{"compound": "CoCuSn4", "space_group": "R-3m", "system": "(11-20) surface, 6.6 Å film", "method": "HSE", "work function Φ [eV]": 4.48}
{"compound": "AuAl", "space_group": "I4/mcm", "system": "(101) surface, 10.5 Å film", "method": "GGA-PBEsol", "work function Φ [eV]": 4.23}
{"compound": "selenium (Se)", "space_group": "Pm-3m", "system": "(111) face, 6.4 Å thick film", "method": "vdW-DF3-opt1", "remark": "doubtful", "work function Φ [eV]": 5.21, "experiment": "Se (grey, P3121): work function 5.9 eV"}
{"compound": "Mn4RhCo3", "space_group": "I4/mmm", "system": "(100) surface, 10.1 Å film", "method": "r2SCAN+rVV10", "work function Φ [eV]": 4.42}